1. amorphous phase of In-Ga-Zn-O with 3:1:1 cation stoichiometry, In atom (bonded to 5 O at 2.10 to 2.20 Å), no defects, quench #2: LAK on r²SCAN geometries (remark: such values missed their lab check, which had only other elements; a learned potential made the glass) QCC C_Q for In-115 -213 MHz
2. clean (100) surface of TiN, reaction Mo(NtBu)2(NMe2)2 → Mo(NtBu)2(NMe2)* + NMe2* (Mo(NtBu)2(NMe2)2 = bis(tert-butylimido)bis(dimethylamido)molybdenum) at a full inhibitor layer of acetylacetone (enol) (bound by Hacac → C5H7O2* + ½ H2; 3.4 per nm²), less one molecule per cell,, 10 Pa gas pressure, 1.78 nm² cell: transition-state theory on optB88-vdW//r²SCAN+rVV10 (remark: not checked against measurements; a product has no bond to the surface, and might desorb; an unconfirmed saddle; with estimated vibrations) log10 of the site-normalized net reaction rate in s⁻¹ at 150 °C, with competing channels neglected -24.5, log10 of the site-normalized net reaction rate in s⁻¹ at 250 °C, with competing channels neglected -21.2, log10 of the site-normalized net reaction rate in s⁻¹ at 350 °C, with competing channels neglected -19.0
3. Er-substituted polar orthorhombic HfO2 with Er on 6.25% of cation sites and 1.56% of the O sites vacant to compensate it, coherently strained (001) film, +2% biaxial, disorder represented by one Hf30Er2O63 quasirandom cell, single ferroelectric domain, 1-axis long, 3-axis parallel to the fluorite-referenced polarization: r²SCAN+rVV10 (remark: not checked against measurements) d33,eff of a clamped film along the film normal -5.47 pm/V
4. iridium dioxide (P4_2/mnm, no. 136), neutral O vacancy (V_O), referenced to elemental O: PBEsol on rescaled r²SCAN geometries (remark: not checked against measurements) formation enthalpy 3.50 eV
5. gaseous Mg(allyl)2, name: bis(allyl)magnesium: binary-encounter-Bethe (BEB) theory on Hartree-Fock orbitals with an ωB97M-V threshold (remark: not checked against measurements) total electron ionization cross section at 8 eV 0.148 Å², total electron ionization cross section at 10 eV 1.28 Å², total electron ionization cross section at 12 eV 2.30 Å², total electron ionization cross section at 15 eV 4.15 Å², total electron ionization cross section at 20 eV 7.89 Å², total electron ionization cross section at 30 eV 13.2 Å²
6. InGaZnO4 (amorphous, quench rate = 3 K/ps), O atom (bonded to 3 In and 1 Ga; to 3 In without the defect; 2.74 Å from the defect) at interstitial H (charge -1; as H on metal; nearest metals Zn at 1.6 Å, In at 1.8 Å, In at 3.4 Å, In at 3.4 Å and Zn at 3.4 Å): r2SCAN meta-GGA (remark: such values missed their lab check; a learned potential made the glass; usually not the lowest form at this charge; includes a lasting rearrangement of the glass) ¹⁷O C_Q 2.29 MHz, asymmetry ηQ of the quadrupole coupling tensor 0.35
7. SiCl3I adsorption on Si-terminated MnP-type RhSi(011), axes ordered b < a < c: r²SCAN+rVV10//rev-vdW-DF2 (remark: the same calculation in rev-vdW-DF2 missed its lab check on binding energies) ΔG of adsorption at 200 °C and a pressure of 10 Pa, harmonic adsorbate model 0.56 eV, ΔG of adsorption at 300 °C and a pressure of 10 Pa, harmonic adsorbate model 0.81 eV, ΔG of adsorption at 400 °C and a pressure of 10 Pa, harmonic adsorbate model 1.06 eV
8. rearranged form of α-cristobalite SiO2(101) with NH2, after replacing 1.2 NH2 per nm² by Cl, reaction NH2(surface) + HCl(g) → Cl(surface) + NH3(g), 1.63 nm² cell: rev-vdW-DF2//r²SCAN+rVV10 (remark: not checked against measurements; the surface is metastable, as it has a lower form) mean ΔE_rxn from zero up to this coverage -0.28 eV, avg. reaction energy, initial coverage 0.6 nm⁻², final coverage as stated -0.34 eV
9. amorphous In-Ga-Zn oxide (In:Ga:Zn = 2:1:3), In atom (with a share of the trapped electrons; neighbours O at 2.05, 2.27, 2.29 and 2.58 Å; nearest metal Zn at 2.59 Å; 4.78 Å from the defect) at an O vacancy holding one H (charge -1; as H on metal; the missing O was bonded to 2 In and 2 Zn; nearest metals Zn at 1.9 Å, In at 1.9 Å, Zn at 2.3 Å, In at 2.6 Å and Zn at 3.7 Å): HSE06 on r²SCAN geometries (remark: such values missed their lab check, which had only other elements; a learned potential made the glass; it may ionize in a larger cell; metals trap two of the electrons, and in HSE06 such forms are almost never as stable as charge +1) QCC C_Q for In-115 -523 MHz, asymmetry ηQ of the quadrupole coupling tensor 0.44
10. the gas-phase reaction SiH3CH2CHCH2 → CH2CHCH2 + SiH3: ωB97M-V//PBE0-D3(BJ) enthalpy change for the reaction at 298 K 304.7 kJ mol⁻¹
11. vanadium trialuminide (I4/mmm, no. 139), vanadium vacancy (Vac_V), Al3Ti-type structure: RPBE + dilute-defect thermodynamics (remark: not checked against measurements) effective defect formation energy in the stoichiometric compound at low temperature 1.19 eV
12. O2* → 2 O* on W(110): rev-vdW-DF2 (remark: it probably has a faster way to split; the saddle is mainly another motion than the bond's breaking) dTS(O–O) of the breaking bond 1.30 angstrom, magnitude of the TS imaginary frequency with the slab atoms held fixed 118 cm-1, Q_ads^TS (Bader, net) -0.75 e, zero-point energy correction to the forward activation energy -0.02 eV